First-principles data

SrCaNiWO6 (#7); r²SCAN+U; avg. spin mag. moment per Ni (own + induced) 2 μB
HfVSn4 (#140); DFT-r2SCAN; avg. spin mag. moment per V (own + induced) 0.96 μB
KFeCl2F (P4/mmm); r²SCAN+U; avg. spin mag. moment per Fe (own + induced) 4 μB
Na3NiO3 (#2); r²SCAN+U; avg. spin mag. moment per Ni (own + induced) 3 μB
Ga2VCl8 (C2/c); r²SCAN+U+rVV10; avg. spin mag. moment per V (own + induced) 3 μB
Mg14ZnFeO16 (P4/mmm); DFT-r2SCAN; avg. spin mag. moment per Fe (own + induced) 3.94 μB
Fr2LiMn3F12 (#148); r²SCAN+U; avg. spin mag. moment per Mn (own + induced) 4 μB
double perovskite Dy2NiMnO6; r²SCAN+U; avg. spin mag. moment per Ni (own + induced) 2 μB; avg. spin mag. moment per Mn (own + induced) 3 μB
CsKMnCl4 (#11); r²SCAN+U+rVV10; avg. spin mag. moment per Mn (own + induced) 5 μB
HfZrAu4 (#123); DFT-r2SCAN; avg. spin mag. moment per Zr (own + induced) 0.31 μB
BaNdFe2O5 (#123); DFT-r2SCAN; avg. spin mag. moment per Fe (own + induced) 4.27 μB
Gd(OH)2Cl (#62); r²SCAN+rVV10; avg. spin mag. moment per Gd (own + induced) 7 μB
Li2TlCrF8 (Cmmm); r²SCAN+U; avg. spin mag. moment per Cr (own + induced) 3 μB
MoP4O12 (#15); r²SCAN+U; avg. spin mag. moment per Mo (own + induced) 2 μB
Hf2Cr3Fe (#12); DFT-r2SCAN; avg. spin mag. moment per Fe (own + induced) 1.41 μB
TiBrCl2 (#38); r²SCAN+U+rVV10; avg. spin mag. moment per Ti (own + induced) 1 μB
Sc2Mg3Co2 (#65); DFT-r2SCAN; avg. spin mag. moment per Co (own + induced) 0.79 μB
tetragonal Zr2Fe; DFT-r2SCAN; avg. spin mag. moment per Fe (own + induced) 1.57 μB
C10H14CoN8O2 (#2); r²SCAN+rVV10; avg. spin mag. moment per Co (own + induced) 3 μB
Al2MoF9 (#164); r²SCAN+U; avg. spin mag. moment per Mo (own + induced) 3 μB
Rb2NaTiCl6 (#71); r²SCAN+U+rVV10; avg. spin mag. moment per Ti (own + induced) 1 μB
Ba2BiRhO6 (#225); DFT-r2SCAN; avg. spin mag. moment per Rh (own + induced) 1.94 μB
Sr3FeSbO7 (I4mm); DFT-r2SCAN; avg. spin mag. moment per Fe (own + induced) 4.73 μB
Fr2TlCrF6 (#225); r²SCAN+U; avg. spin mag. moment per Cr (own + induced) 3 μB
CoS (#176); DFT-r2SCAN (remark: With all its spins parallel, the crystal lies 33 meV per spin above this order in r2SCAN, which is far less than in the model. So its spins don't follow the model, and none of these values can be relied on); avg. spin mag. moment per Co (own + induced) 1.58 μB
BaSrMnS3 (Pnma); DFT-r2SCAN; avg. spin mag. moment per Mn (own + induced) 4.92 μB
LiPaVO5 (#15); DFT-r2SCAN; avg. spin mag. moment per V (own + induced) 1 μB
Ba2InZrO6 (#225); DFT-r2SCAN; avg. spin mag. moment per O (own + induced) 0.17 μB
V2NiRh5 (#139); DFT-r2SCAN; avg. spin mag. moment per Ni (own + induced) 0.72 μB
CaV4O9 (#85); r²SCAN+U; avg. spin mag. moment per V (own + induced) 1 μB
PtRuO4 (I41md); DFT-r2SCAN; avg. spin mag. moment per Ru (own + induced) 1.62 μB
YZn3Mn4O12 (Im-3); DFT-r2SCAN; avg. spin mag. moment per Mn (own + induced) 3.24 μB